formula; space group; functional; electron DOS mass mde [m_e]; effective density of states in the conduction band at room temperature [per cm³]; energy of the next same-spin conduction band above the lowest conduction band [eV]; energy offset to the CBM of the other spin channel [eV]; effective mass of a hole (m*h) [m_e]; density of states effective mass of holes [m_e]
triclinic C18H10Cl8CuF4N2S2; No. 2; r²SCAN+rVV10; 7.2; 4.9e+20; 1.22; 1.27; 12; 4.5